Task: estimate the PBEsol result for the point defect B_N (next to 3 Mo and 3 Ru) in trigonal TiMo₂RuN₄ (P-3m1) (substitution level 1/16).
Answer: electronic DOS in a window of about ±0.4 eV centered on the Fermi energy 0.558 states/eV per atom

Task: estimate the PBEsol result for the neutral point defect V_Ag (11-fold site) in rhombohedral BaAg₈Te₆ (R-3) (30-atom supercell).
Answer: electronic DOS in a window of about ±0.4 eV centered on the Fermi energy 0.547 states/eV per atom

Q: What does r2SCAN give for the point defect Mo_Nb in cubic Nb₃Rh (Pm-3n) (substitution level 1/24)?
A: The substitution energy E_sub is 0.45 eV.

Task: estimate the PET-OMat-S+D3(BJ) (machine-learned potential) result for trigonal GaAlTeS (P3m1).
Answer: atomic volume 25.3 Å3/atom

Q: What does HSE06 give for the (100) surface plane of tetragonal La₃PtTe₂ (I4/mmm) (d_slab = 8.9 Å)?
A: The electronic DOS in a window of about ±0.2 eV centered on the Fermi energy is 0.588 states/eV per atom.

Task: estimate the r2SCAN result for monoclinic Sn₆Te₅ (C2/m).
Answer: atomic volume 32.2 Å3/atom

Q: What does r2SCAN give for the neutral point defect Ga_Sb (site 2 of 6) in monoclinic Ga₅AlSb₆ (Pm) (24-atom supercell, referenced to the pure elements)?
A: The formation energy E_f is 1.44 eV.

Task: estimate the r2SCAN result for Y2NiGe3 (P6/mmm).
Answer: electronic DOS in a window of about ±0.4 eV centered on the Fermi energy 0.346 states/eV per atom

Task: estimate the PBEsol result for the (10-11) surface plane of rhombohedral CoNi₄ (R-3m) (d_slab = 8.5 Å).
Answer: magnetic moment 0.88 μB/atom

Q: What does r2SCAN give for the point defect S_P (site 3 of 4) in rhombohedral InAl₆P₄As₃ (R3m) (substitution level 1/12) (remark: doubtful)?
A: The total magnetic moment per cell is 0.467 μB and the highest spin moment of any atom is 0.021 μB.

Q: What does r2SCAN give for the (0001) surface plane of rhombohedral PdNi₂Sn₄ (R-3m) (d_slab = 8.9 Å)?
A: The electronic DOS in a window of about ±0.2 eV centered on the Fermi energy is 0.531 states/eV per atom.

Task: estimate the r²SCAN+rVV10 result for the (100) surface plane of tetragonal Ni₃Fe (P4/nmm) (d_slab = 6.1 Å).
Answer: electronic DOS in a window of about ±0.2 eV centered on the Fermi energy 0.857 states/eV per atom, spin polarization around the Fermi energy -68.11 % and highest spin moment of any atom 3.134 μB